First-principles data

Compound	Space group	System	Functional	Lowest optical phonon at the zone centre (negative if imaginary) [cm⁻¹]
cubic MnTaVGe	F4̄3m, cubic	-	MACE-MPA-0 (machine-learned potential)	127.2
rhombohedral WZr₄N₅	R3̄m, rhombohedral	-	MACE-MPA-0 (machine-learned potential)	54.37
monoclinic Hf₂Se₃	C2/m, monoclinic	-	DFT-PBEsol	49.72
monoclinic C₈H₂₀AsLiO₄	C2/c, monoclinic	under 3 GPa	SevenNet-l3i5+D3(BJ) (machine-learned potential)	52.79
orthorhombic Cu₃Al₂Ni	Pmmm, orthorhombic	-	SevenNet-l3i5 (machine-learned potential)	106.5
monoclinic Cd₈S₆TeSe	Pm, monoclinic	-	SevenNet-0 (machine-learned potential)	31.65
tetragonal Nb₂MnO₆	P4₂/mnm, tetragonal	-	CHGNet 0.3.0 (machine-learned potential)	-101.2
LiTiPb2O6	R3	-	SevenNet-0 (machine-learned potential)	88.05